DFT results

compound; case; functional; remark; ²⁹Si isotropic hyperfine coupling constant [MHz]; ²⁹Si anisotropic hyperfine parameter b (with A∥ = a + 2b) [MHz]
c-Si; complex of substitutional Zn and the Fe interstitial (Zn_Si–Fe_i), charge 0, spin 2, about Cs symmetry, nucleus: Si with 4 Si at 2.36 to 2.40 Å and 1 Fe at 2.91 Å, 2.91 Å from the atom with the most spin, mean of 2 alike; DD-PBE0 on HSE06 geometries; the isotropic part lacks core polarization; -6.42; -0.51
4H-SiC; complex of O incorporated on the C sublattice and a vacancy on the C sublattice (OC–VC), 4H polytype, charge +1, spin 1/2, on the hexagonal site of C and the quasi-cubic site of C, about Cs symmetry, nucleus: Si with 4 C at 1.88 to 1.90 Å, 3.06 Å from the atom with the most spin, mean of 2 alike; DD-PBE0 on HSE06 geometries; the isotropic part lacks core polarization; -20.4; -2.43